Simulation summary

Formula & Symmetry & Functional & Modulus of rigidity [GPa] & Elastic modulus [GPa] \\
\hline
Fe7O8 & P-1 & r2SCAN+U & 69 & 181 \\
C14H8N2Se & P21 & r2SCAN+D4 & 3 & 8 \\
MnFe4N5 & I4/m & DFT-r2SCAN & 103 & 258 \\
YAl2N3 & Cmc21 & DFT-r2SCAN & 82 & 214 \\
CaGeTe2 & Pm & r2SCAN+rVV10 & 19 & 49 \\
BiGeTe3 & P-31c & r2SCAN+rVV10 & 14 & 35 \\
Hf4Mn2In5 & P2/m & DFT-r2SCAN & 55 & 138 \\
Li3CaCuTe3 & I-4m2 & r2SCAN+rVV10 & 25 & 62 \\